DFT results

Formula	Space group	Functional	Energy offset between the first and second valence bands [eV]
Mg$_{2}$PSe	Cmmm	r2SCAN meta-GGA	0.10
Rb$_{2}$LaReN$_{4}$	I-4	r2SCAN meta-GGA	0.00
CsHoW2O8	P-3m1	r2SCAN meta-GGA	0.00
NH$_{4}$Y(C$_{2}$O$_{4}$)(SO$_{4}$)·H$_{2}$O	P2$_{1}$/c	r2SCAN+rVV10	0.00
K$_{2}$TiSi$_{6}$O$_{15}$	P2$_{1}$	r2SCAN meta-GGA	0.00
AuBr$_{2}$	P-1	r2SCAN+rVV10	0.08
YAlWO6	P-31c	r2SCAN meta-GGA	0.00
TiPdPb	F-43m	r2SCAN meta-GGA	0.00
TeSe$_{5}$	C2	r2SCAN+rVV10	0.10
Ca$_{2}$AgBiSe$_{4}$	P2/m	r2SCAN+rVV10	0.10
C10H4Cl6N2	C2/c	r2SCAN+rVV10	0.00
KBa$_{2}$AsO	P4/mmm	r2SCAN+rVV10	0.00
CaU$_{2}$O$_{7}$	R-3m	r2SCAN meta-GGA	0.14
C$_{10}$H$_{16}$N$_{4}$O$_{8}$P$_{2}$	P-1	r2SCAN+rVV10	0.39
PH$_{4}$I	P4/nmm	r2SCAN+rVV10	0.00
K$_{2}$Cu$_{2}$MgCl$_{6}$	C2/m	r2SCAN+rVV10	0.04